Computed values

CaO, -0.8% biaxial strain in the (111) plane | SevenNet-l3i5 (machine-learned potential) | energy relative to the unstrained cell: 1.250 meV/atom | mean in-plane stress, positive in tension: -1.780 GPa
BrCs2F5KMo (I4mm, No. 107), +3% biaxial strain in the (001) plane | CHGNet 0.3.0+D3(BJ) (machine-learned potential) | energy relative to the unstrained cell: 5.585 meV/atom | mean in-plane stress, positive in tension: 1.227 GPa
InAlP2 (I-42d), -1.5% biaxial strain in the (001) plane | PET-OMat-S (machine-learned potential) | energy relative to the unstrained cell: 3.523 meV/atom | mean in-plane stress, positive in tension: -1.637 GPa
Al2BaBi2O7 (R32, No. 155), -1.5% biaxial strain in the (0001) plane | PBEsol | energy relative to the unstrained cell: 3.345 meV/atom | mean in-plane stress, positive in tension: -2.053 GPa
Al2AsSb (R3m, No. 160), +1% uniaxial strain along [11-20] | PET-MAD-S 1.6 (machine-learned potential) | energy relative to the unstrained cell: 0.684 meV/atom | uniaxial stress, positive in tension: 0.826 GPa
CsHS (P21/m, No. 11), +0.5% biaxial strain in the (010) plane | PBEsol | energy relative to the unstrained cell: 0.086 meV/atom | mean in-plane stress, positive in tension: 0.101 GPa
C2CuN3 (Cmcm, No. 63), +2% biaxial strain in the (001) plane, other dimensions held | vdW-DF3-opt1 (remark: doubtful: it relaxed to a cell whose proportions differ from the given one's by over 8%) | energy relative to the unstrained cell: 0.135 meV/atom | mean in-plane stress, positive in tension: 0.622 GPa
CSi7 (P-4m2, No. 115), +0.5% biaxial strain in the (001) plane | MEAM (force field) | energy relative to the unstrained cell: 0.483 meV/atom | mean in-plane stress, positive in tension: 0.883 GPa
MoPt3 (Pmmn), +1.6% biaxial strain in the (100) plane | HSE06 | energy relative to the unstrained cell: 12.09 meV/atom | mean in-plane stress, positive in tension: 7.675 GPa
chalcopyrite As2CdGe, -3% uniaxial strain along [110] | AM05 | energy relative to the unstrained cell: 5.928 meV/atom | uniaxial stress, positive in tension: -2.420 GPa
Cd3Mg2SeTe4 (R3m, No. 160), +0.8% biaxial strain in the (10-10) plane | r²SCAN | energy relative to the unstrained cell: 0.817 meV/atom | mean in-plane stress, positive in tension: 0.489 GPa
Br6IrLiRb2 (P-3m1, No. 164), +1.2% biaxial strain in the (11-20) plane | PBEsol | energy relative to the unstrained cell: 0.635 meV/atom | mean in-plane stress, positive in tension: 0.279 GPa